Relaxed structures from a DFT study of the etch step *ZnBr + *O + HBr(g) → *ZnBr-Br + *O-H, where Br is shared with Zn (HBr splitting its H-Br bond; once the site has reacted with 1 HBr) on bare wurtzite ZnO(10-10)

They can include metastable forms, forms that only their symmetry keeps from distorting, and reference structures, such as a clean host or a free molecule. Many lattices were held, and may come from another functional. Learned potentials proposed many of the starting structures, and made any amorphous part.

A slab (1 Br, 1 H, 64 O and 64 Zn atoms), relaxed in r2SCAN+rVV10 with the first 64 atoms held:
130
Lattice="12.9027 0 0 0 10.3924 0 0 0 27.5" pbc="T T F"
O 1.611 1.972 6
O 4.837 1.972 6
O 8.062 1.972 6
O 11.288 1.972 6
O 1.611 7.168 6
O 4.837 7.168 6
O 8.062 7.168 6
O 11.288 7.168 6
Zn 1.607 0.163 6.344
Zn 4.833 0.163 6.344
Zn 8.059 0.163 6.344
Zn 11.284 0.163 6.344
Zn 1.607 5.359 6.344
Zn 4.833 5.359 6.344
Zn 8.059 5.359 6.344
Zn 11.284 5.359 6.344
Zn 3.224 2.578 6.815
Zn 6.45 2.578 6.815
Zn 9.675 2.578 6.815
Zn 12.901 2.578 6.815
Zn 3.224 7.774 6.815
Zn 6.45 7.774 6.815
Zn 9.675 7.774 6.815
Zn 12.901 7.774 6.815
O 3.22 4.541 6.964
O 6.446 4.541 6.964
O 9.671 4.541 6.964
O 12.897 4.541 6.964
O 3.22 9.737 6.964
O 6.446 9.737 6.964
O 9.671 9.737 6.964
O 12.897 9.737 6.964
O 0.003 1.941 8.765
O 3.228 1.941 8.765
O 6.454 1.941 8.765
O 9.68 1.941 8.765
O 0.003 7.137 8.765
O 3.228 7.137 8.765
O 6.454 7.137 8.765
O 9.68 7.137 8.765
Zn -0.001 5.179 8.878
Zn 3.225 5.179 8.878
Zn 6.45 5.179 8.878
Zn 9.676 5.179 8.878
Zn -0.001 10.376 8.878
Zn 3.225 10.376 8.878
Zn 6.45 10.376 8.878
Zn 9.676 10.376 8.878
Zn 1.616 2.556 9.675
Zn 4.841 2.556 9.675
Zn 8.067 2.556 9.675
Zn 11.293 2.556 9.675
Zn 1.616 7.752 9.675
Zn 4.841 7.752 9.675
Zn 8.067 7.752 9.675
Zn 11.293 7.752 9.675
O 1.612 4.53 9.758
O 4.838 4.53 9.758
O 8.064 4.53 9.758
O 11.289 4.53 9.758
O 1.612 9.726 9.758
O 4.838 9.726 9.758
O 8.064 9.726 9.758
O 11.289 9.726 9.758
O 1.638 1.934 11.546
O 11.281 1.931 11.543
O 4.83 1.962 11.593
O 8.098 1.953 11.591
Zn 4.854 5.146 11.639
Zn 11.265 5.148 11.635
Zn 1.637 5.177 11.612
O 1.636 7.144 11.564
O 4.845 7.126 11.567
O 8.072 7.122 11.561
O 11.287 7.124 11.562
Zn 1.618 10.356 11.643
Zn 4.858 10.375 11.639
Zn 8.086 10.368 11.645
Zn 11.293 10.354 11.643
Zn 8.073 5.139 11.652
Zn 0.004 2.582 12.414
Zn 0.002 7.768 12.43
Zn 3.245 7.803 12.445
Zn 6.466 7.781 12.446
Zn 3.197 2.565 12.519
Zn 6.471 2.581 12.465
Zn 9.729 2.556 12.546
O 0.022 4.555 12.499
Zn 9.678 7.782 12.457
O 0.007 9.716 12.537
O 3.222 4.541 12.563
O 6.45 4.545 12.578
O 9.679 4.523 12.569
O 6.464 9.744 12.555
O 9.685 9.743 12.576
O 3.243 9.759 12.561
O 12.895 1.966 14.235
O 0.04 7.089 14.348
O 6.47 1.954 14.389
Zn 12.815 5.122 14.373
Zn 3.304 5.183 14.428
O 3.214 7.14 14.375
O 6.45 7.139 14.366
O 9.682 7.1 14.355
Zn 3.249 0.016 14.501
Zn 12.866 0.022 14.466
O 3.177 2.003 14.457
O 9.778 1.964 14.478
Zn 9.689 5.12 14.527
Zn 6.459 5.169 14.531
Zn 6.476 10.373 14.508
Zn 9.709 10.383 14.543
Zn 1.598 8.024 14.933
Zn 4.853 2.75 15.018
Zn 8.118 2.734 15.018
Zn 8.087 7.946 14.975
Zn 11.31 7.898 14.968
Zn 4.842 7.976 14.973
O 1.62 4.505 15.304
O 8.06 4.554 15.35
O 11.309 4.562 15.336
O 11.315 9.704 15.316
O 1.608 9.824 15.282
O 4.848 9.786 15.325
O 8.081 9.758 15.328
Zn 1.516 2.429 15.359
Zn 11.424 2.669 15.362
O 4.829 4.573 15.368
H 1.542 4.754 16.235
Br 0.131 2.22 17.34

A slab (2 Br, 2 H, 64 O and 64 Zn atoms), relaxed in r2SCAN+rVV10 with the first 64 atoms held:
132
Lattice="12.9027 0 0 0 10.3924 0 0 0 27.5" pbc="T T F"
O 1.611 1.972 6
O 4.837 1.972 6
O 8.062 1.972 6
O 11.288 1.972 6
O 1.611 7.168 6
O 4.837 7.168 6
O 8.062 7.168 6
O 11.288 7.168 6
Zn 1.607 0.163 6.344
Zn 4.833 0.163 6.344
Zn 8.059 0.163 6.344
Zn 11.284 0.163 6.344
Zn 1.607 5.359 6.344
Zn 4.833 5.359 6.344
Zn 8.059 5.359 6.344
Zn 11.284 5.359 6.344
Zn 3.224 2.578 6.815
Zn 6.45 2.578 6.815
Zn 9.675 2.578 6.815
Zn 12.901 2.578 6.815
Zn 3.224 7.774 6.815
Zn 6.45 7.774 6.815
Zn 9.675 7.774 6.815
Zn 12.901 7.774 6.815
O 3.22 4.541 6.964
O 6.446 4.541 6.964
O 9.671 4.541 6.964
O 12.897 4.541 6.964
O 3.22 9.737 6.964
O 6.446 9.737 6.964
O 9.671 9.737 6.964
O 12.897 9.737 6.964
O 0.003 1.941 8.765
O 3.228 1.941 8.765
O 6.454 1.941 8.765
O 9.68 1.941 8.765
O 0.003 7.137 8.765
O 3.228 7.137 8.765
O 6.454 7.137 8.765
O 9.68 7.137 8.765
Zn -0.001 5.179 8.878
Zn 3.225 5.179 8.878
Zn 6.45 5.179 8.878
Zn 9.676 5.179 8.878
Zn -0.001 10.376 8.878
Zn 3.225 10.376 8.878
Zn 6.45 10.376 8.878
Zn 9.676 10.376 8.878
Zn 1.616 2.556 9.675
Zn 4.841 2.556 9.675
Zn 8.067 2.556 9.675
Zn 11.293 2.556 9.675
Zn 1.616 7.752 9.675
Zn 4.841 7.752 9.675
Zn 8.067 7.752 9.675
Zn 11.293 7.752 9.675
O 1.612 4.53 9.758
O 4.838 4.53 9.758
O 8.064 4.53 9.758
O 11.289 4.53 9.758
O 1.612 9.726 9.758
O 4.838 9.726 9.758
O 8.064 9.726 9.758
O 11.289 9.726 9.758
O 1.626 1.937 11.535
O 11.292 1.944 11.559
O 4.83 1.96 11.576
O 8.081 1.973 11.609
Zn 8.089 5.138 11.64
Zn 11.271 5.139 11.642
Zn 1.622 5.17 11.607
Zn 4.849 5.162 11.619
O 1.633 7.137 11.565
O 4.848 7.136 11.572
O 8.073 7.121 11.563
O 11.291 7.119 11.564
Zn 1.605 10.364 11.641
Zn 4.847 10.378 11.636
Zn 8.09 10.388 11.64
Zn 11.299 10.364 11.645
Zn 0.003 7.769 12.44
Zn 3.236 7.795 12.446
Zn 6.472 7.806 12.432
Zn 0.021 2.568 12.471
Zn 3.198 2.554 12.51
Zn 6.434 2.569 12.505
O 3.23 4.545 12.548
O 0.026 4.55 12.518
Zn 9.685 7.784 12.456
O 0.004 9.718 12.548
O 3.233 9.744 12.544
O 6.466 9.762 12.546
Zn 9.729 2.561 12.554
O 6.444 4.546 12.551
O 9.677 4.531 12.582
O 9.685 9.746 12.567
O 0.05 1.986 14.299
O 3.16 2.031 14.386
O 6.415 2.007 14.436
Zn 3.196 5.145 14.38
Zn 12.822 5.095 14.4
Zn 6.57 5.19 14.409
O 0.054 7.07 14.354
O 3.219 7.104 14.389
O 6.45 7.148 14.362
O 9.67 7.1 14.358
Zn 6.481 0.019 14.49
Zn 9.721 0 14.532
Zn 12.873 0.044 14.488
Zn 3.222 0.056 14.461
O 9.773 1.974 14.485
Zn 9.691 5.117 14.55
Zn 1.603 8.024 14.938
Zn 4.831 8.006 14.928
Zn 8.106 2.711 15.045
Zn 11.316 7.882 14.958
Zn 8.088 7.98 14.967
O 4.862 4.577 15.285
O 11.304 4.553 15.345
O 11.316 9.69 15.296
O 1.617 9.819 15.284
O 4.838 9.811 15.262
O 8.078 9.789 15.314
Zn 4.795 2.462 15.392
Zn 11.429 2.652 15.403
O 1.62 4.479 15.366
O 8.052 4.544 15.373
Zn 1.584 2.365 15.531
H 4.836 4.735 16.24
H 1.571 4.753 16.293
Br 12.855 2.135 17.377
Br 3.83 2.463 17.535

A slab (2 Br, 2 H, 64 O and 64 Zn atoms), relaxed in r2SCAN+rVV10 with the first 64 atoms held:
132
Lattice="12.9027 0 0 0 10.3924 0 0 0 27.5" pbc="T T F"
O 1.611 1.972 6
O 4.837 1.972 6
O 8.062 1.972 6
O 11.288 1.972 6
O 1.611 7.168 6
O 4.837 7.168 6
O 8.062 7.168 6
O 11.288 7.168 6
Zn 1.607 0.163 6.344
Zn 4.833 0.163 6.344
Zn 8.059 0.163 6.344
Zn 11.284 0.163 6.344
Zn 1.607 5.359 6.344
Zn 4.833 5.359 6.344
Zn 8.059 5.359 6.344
Zn 11.284 5.359 6.344
Zn 3.224 2.578 6.815
Zn 6.45 2.578 6.815
Zn 9.675 2.578 6.815
Zn 12.901 2.578 6.815
Zn 3.224 7.774 6.815
Zn 6.45 7.774 6.815
Zn 9.675 7.774 6.815
Zn 12.901 7.774 6.815
O 3.22 4.541 6.964
O 6.446 4.541 6.964
O 9.671 4.541 6.964
O 12.897 4.541 6.964
O 3.22 9.737 6.964
O 6.446 9.737 6.964
O 9.671 9.737 6.964
O 12.897 9.737 6.964
O 0.003 1.941 8.765
O 3.228 1.941 8.765
O 6.454 1.941 8.765
O 9.68 1.941 8.765
O 0.003 7.137 8.765
O 3.228 7.137 8.765
O 6.454 7.137 8.765
O 9.68 7.137 8.765
Zn -0.001 5.179 8.878
Zn 3.225 5.179 8.878
Zn 6.45 5.179 8.878
Zn 9.676 5.179 8.878
Zn -0.001 10.376 8.878
Zn 3.225 10.376 8.878
Zn 6.45 10.376 8.878
Zn 9.676 10.376 8.878
Zn 1.616 2.556 9.675
Zn 4.841 2.556 9.675
Zn 8.067 2.556 9.675
Zn 11.293 2.556 9.675
Zn 1.616 7.752 9.675
Zn 4.841 7.752 9.675
Zn 8.067 7.752 9.675
Zn 11.293 7.752 9.675
O 1.612 4.53 9.758
O 4.838 4.53 9.758
O 8.064 4.53 9.758
O 11.289 4.53 9.758
O 1.612 9.726 9.758
O 4.838 9.726 9.758
O 8.064 9.726 9.758
O 11.289 9.726 9.758
O 1.632 1.937 11.537
O 11.288 1.942 11.556
O 4.829 1.961 11.579
O 8.078 1.972 11.608
Zn 8.087 5.138 11.641
Zn 11.269 5.139 11.642
Zn 1.626 5.171 11.607
Zn 4.849 5.16 11.622
O 1.634 7.138 11.565
O 4.847 7.135 11.572
O 8.071 7.121 11.563
O 11.288 7.119 11.563
Zn 1.608 10.364 11.641
Zn 4.849 10.379 11.636
Zn 8.088 10.387 11.64
Zn 11.297 10.363 11.644
Zn 0.001 7.767 12.436
Zn 3.237 7.8 12.447
Zn 6.471 7.803 12.432
Zn 0.019 2.57 12.457
Zn 3.2 2.551 12.523
Zn 6.433 2.571 12.509
O 0.026 4.551 12.513
Zn 9.682 7.783 12.457
O 0.004 9.716 12.541
O 3.235 9.749 12.547
O 6.465 9.76 12.548
Zn 9.725 2.559 12.553
O 3.23 4.542 12.551
O 6.444 4.547 12.556
O 9.676 4.529 12.582
O 9.683 9.745 12.566
O 0.043 1.984 14.285
O 3.165 2.03 14.404
O 6.413 2.003 14.436
Zn 12.816 5.095 14.396
Zn 3.2 5.151 14.381
Zn 6.568 5.189 14.418
O 0.05 7.068 14.351
O 3.22 7.108 14.389
O 6.449 7.147 14.363
O 9.672 7.096 14.359
Zn 6.48 0.016 14.493
Zn 12.873 0.042 14.476
Zn 3.222 0.053 14.471
O 9.772 1.972 14.485
Zn 9.689 5.112 14.549
Zn 9.719 10.391 14.53
Zn 1.6 8.018 14.938
Zn 4.833 8.006 14.935
Zn 8.103 2.704 15.047
Zn 11.316 7.885 14.958
Zn 8.09 7.975 14.967
O 11.303 4.549 15.345
O 4.86 4.58 15.284
O 11.317 9.692 15.293
O 1.612 9.814 15.278
O 4.839 9.811 15.271
O 8.079 9.784 15.312
Zn 4.803 2.46 15.41
Zn 11.431 2.649 15.399
O 1.618 4.486 15.36
O 8.052 4.538 15.375
Zn 1.577 2.378 15.505
H 4.83 4.722 16.243
H 1.564 4.752 16.288
Br 12.89 2.147 17.366
Br 3.93 2.505 17.582

A slab (2 Br, 2 H, 64 O and 64 Zn atoms), relaxed in r2SCAN+rVV10 with the first 64 atoms held:
132
Lattice="12.9027 0 0 0 10.3924 0 0 0 27.5" pbc="T T F"
O 1.611 1.972 6
O 4.837 1.972 6
O 8.062 1.972 6
O 11.288 1.972 6
O 1.611 7.168 6
O 4.837 7.168 6
O 8.062 7.168 6
O 11.288 7.168 6
Zn 1.607 0.163 6.344
Zn 4.833 0.163 6.344
Zn 8.059 0.163 6.344
Zn 11.284 0.163 6.344
Zn 1.607 5.359 6.344
Zn 4.833 5.359 6.344
Zn 8.059 5.359 6.344
Zn 11.284 5.359 6.344
Zn 3.224 2.578 6.815
Zn 6.45 2.578 6.815
Zn 9.675 2.578 6.815
Zn 12.901 2.578 6.815
Zn 3.224 7.774 6.815
Zn 6.45 7.774 6.815
Zn 9.675 7.774 6.815
Zn 12.901 7.774 6.815
O 3.22 4.541 6.964
O 6.446 4.541 6.964
O 9.671 4.541 6.964
O 12.897 4.541 6.964
O 3.22 9.737 6.964
O 6.446 9.737 6.964
O 9.671 9.737 6.964
O 12.897 9.737 6.964
O 0.003 1.941 8.765
O 3.228 1.941 8.765
O 6.454 1.941 8.765
O 9.68 1.941 8.765
O 0.003 7.137 8.765
O 3.228 7.137 8.765
O 6.454 7.137 8.765
O 9.68 7.137 8.765
Zn -0.001 5.179 8.878
Zn 3.225 5.179 8.878
Zn 6.45 5.179 8.878
Zn 9.676 5.179 8.878
Zn -0.001 10.376 8.878
Zn 3.225 10.376 8.878
Zn 6.45 10.376 8.878
Zn 9.676 10.376 8.878
Zn 1.616 2.556 9.675
Zn 4.841 2.556 9.675
Zn 8.067 2.556 9.675
Zn 11.293 2.556 9.675
Zn 1.616 7.752 9.675
Zn 4.841 7.752 9.675
Zn 8.067 7.752 9.675
Zn 11.293 7.752 9.675
O 1.612 4.53 9.758
O 4.838 4.53 9.758
O 8.064 4.53 9.758
O 11.289 4.53 9.758
O 1.612 9.726 9.758
O 4.838 9.726 9.758
O 8.064 9.726 9.758
O 11.289 9.726 9.758
O 1.615 1.939 11.529
O 4.831 1.94 11.567
O 11.303 1.941 11.568
O 8.067 1.955 11.61
Zn 4.869 5.143 11.636
Zn 11.265 5.143 11.636
Zn 1.617 5.187 11.599
O 4.856 7.128 11.563
O 8.067 7.114 11.554
O 11.279 7.127 11.563
O 1.616 7.16 11.568
Zn 1.618 10.379 11.628
Zn 4.848 10.365 11.64
Zn 11.288 10.366 11.639
Zn 8.069 5.125 11.653
Zn 8.067 10.374 11.654
Zn 3.251 7.775 12.424
Zn 9.661 7.781 12.45
Zn 12.883 7.776 12.424
Zn 0.027 2.592 12.473
Zn 3.203 2.592 12.472
Zn 6.42 2.55 12.542
Zn 9.712 2.551 12.542
O 0.021 4.57 12.515
O 3.212 4.569 12.514
Zn 6.473 7.782 12.453
O 6.454 4.518 12.558
O 9.682 4.518 12.559
O 0.021 9.731 12.575
O 3.212 9.731 12.576
O 6.449 9.744 12.578
O 9.686 9.744 12.577
O 0.084 2.021 14.319
O 3.149 2.02 14.318
O 6.472 7.089 14.348
O 9.665 7.088 14.345
Zn 3.371 0.121 14.412
Zn 12.765 0.121 14.411
Zn 3.31 5.098 14.395
Zn 12.825 5.098 14.396
O 0.018 7.098 14.356
O 3.215 7.099 14.356
O 6.373 1.956 14.471
O 9.763 1.957 14.472
Zn 6.458 5.098 14.516
Zn 9.678 5.097 14.517
Zn 6.442 10.381 14.554
Zn 9.696 10.382 14.551
Zn 1.616 7.91 14.884
Zn 8.067 2.682 15.026
Zn 4.866 7.885 14.963
Zn 8.07 7.935 14.977
Zn 11.269 7.884 14.964
O 8.068 4.512 15.335
O 4.834 4.565 15.327
O 11.302 4.567 15.329
O 4.809 9.692 15.313
O 8.069 9.747 15.327
O 11.327 9.691 15.312
O 1.616 9.783 15.326
Zn 4.747 2.666 15.402
Zn 11.388 2.667 15.403
O 1.617 4.513 15.356
Zn 1.618 2.442 15.553
H 1.618 4.818 16.273
H 1.616 10.016 16.268
Br 3.46 1.996 17.365
Br 12.676 1.996 17.365
